- FeSb2, (010) film, about 13 Å thick, with Sn for the outermost Sb: PBEsol work function Φ 4.07 eV
- InGa$_{2}$N$_{3}$ (I$\bar{4}$m2), neutral In vacancy, 30-atom supercell, elemental reference states: PW91 (remark: doubtful: it includes the strain energy of another functional's geometry) E$_{form}$ 5.49 eV
- AgTaS$_{3}$ (Cmcm), (110) surface plane, film thickness 9.9 Å: PBE surface formation energy 0.74 J m-2
- orthorhombic Sr2Ge (Pnma), (110) surface, 8.8 Å film: PBE surface formation energy 0.54 J m-2